Ag1 Cu2 Li1 O4 (Pmm2) by optB88-vdW+U (remark: doubtful: it includes the strain energy of another functional's geometry) → alloy formation enthalpy from the Pmmm parent compounds Cu₃AgO₄ and Li₃AgO₄ -75.20 meV atom⁻¹
Ag1 Cu1 Li2 O4 (Pmm2) by r²SCAN (remark: doubtful: the cell and its end members may not have kept one structure) → alloy formation enthalpy from the Pmmm parent compounds Cu₃AgO₄ and Li₃AgO₄ -59.96 meV atom⁻¹